{"formula": "hexagonal TiNb2MoN4", "sg": "P-6m2, No. 187", "case": "(11-20) surface plane, 7.3-Å-thick slab", "xc": "DFT-PBE", "surface energy [J/m²]": 2.42}
{"formula": "trigonal Li2SnN2", "sg": "P-3m1, No. 164", "case": "(10-11) surface plane, 5.1-Å-thick slab", "xc": "PET-OMAD-S (machine-learned potential)", "surface energy [J/m²]": 0.79}
{"formula": "trigonal In6PN5", "sg": "P31m, No. 157", "case": "(10-10) surface plane, 5.5-Å-thick slab", "xc": "DFT (LDA)", "remark": "doubtful: it includes the strain energy of another functional's geometry", "surface energy [J/m²]": 1.49}
{"formula": "rhombohedral NaBiS2 (sodium bismuth disulfide)", "sg": "R-3m, No. 166", "case": "(11-20) surface plane, 8.0-Å-thick slab", "xc": "DFT-r2SCAN", "remark": "doubtful: it includes the strain energy of another functional's geometry", "surface energy [J/m²]": 0.43}
{"formula": "orthorhombic Ni2InSb", "sg": "Pmn21, No. 31", "case": "(100) surface plane, 7.6-Å-thick slab", "xc": "MACE-MPA-0 (machine-learned potential)", "surface energy [J/m²]": 0.94}
{"formula": "monoclinic NbAsP", "sg": "C2/m, No. 12", "case": "(100) surface plane, 8.0-Å-thick slab", "xc": "PET-OMat-S+D3(BJ) (machine-learned potential)", "surface energy [J/m²]": 1.78}
{"formula": "rhombohedral Na2Li2TeSe", "sg": "R3m, No. 160", "case": "(11-20) surface plane, 9.4-Å-thick slab", "xc": "DFT-PBEsol", "surface energy [J/m²]": 0.27}
{"formula": "M'-yttrium orthotantalate", "sg": "P2/c, No. 13", "case": "(010) surface plane, 16.6-Å-thick slab", "xc": "PET-OMAD-S (machine-learned potential)", "surface energy [J/m²]": 0.75}